First-principles data

Compound  Space group  Theory  Theoretical Eg^dir [eV]
C18H14O2S2  P-1  DFT (LDA)  1.068